Li$_{2}$Pd$_{5}$Si in Pbam was studied in r²SCAN, where its G-modulus equals 55 GPa and its elastic modulus (E) equals 145 GPa.

Within r²SCAN+U, K$_{2}$FeF$_{5}$ in Pnma is found to have a G-modulus of 23 GPa and an elastic modulus (E) of 57 GPa.

Within r²SCAN, Dy$_{2}$InSe in P6$_{3}$/mmc is found to have a G-modulus of 34 GPa and an elastic modulus (E) of 88 GPa.

Within r²SCAN, CsWF7 in Pa-3 is found to have a G-modulus of 7 GPa and an elastic modulus (E) of 17 GPa.

Pd5InAs in P4/mmm was studied in r²SCAN, where its G-modulus equals 59 GPa and its elastic modulus (E) equals 157 GPa.

Within r²SCAN, Ba$_{5}$Ir$_{2}$ in C2/c is found to have a G-modulus of 9 GPa and an elastic modulus (E) of 23 GPa.

Within r²SCAN, SmBi$_{3}$O$_{6}$ in Pa$\bar{3}$ is found to have a G-modulus of 31 GPa and an elastic modulus (E) of 80 GPa.

Ti$_{2}$Mn$_{3}$Si in P6$_{3}$/mmc was studied in r²SCAN, where its G-modulus equals 105 GPa and its elastic modulus (E) equals 237 GPa.

Within r²SCAN, MnPd$_{12}$Cu$_{6}$ in R$\bar{3}$ is found to have a G-modulus of 49 GPa and an elastic modulus (E) of 135 GPa.

Within r²SCAN, Ti$_{4}$Zn$_{3}$Al in Pmmm is found to have a G-modulus of 68 GPa and an elastic modulus (E) of 170 GPa.

Within r²SCAN+rVV10, SrBi2O4 in C2/m is found to have a G-modulus of 21 GPa and an elastic modulus (E) of 51 GPa.

Within r²SCAN, Ba$_{2}$PbOsO$_{6}$ in C2/m is found to have a G-modulus of 23 GPa and an elastic modulus (E) of 63 GPa.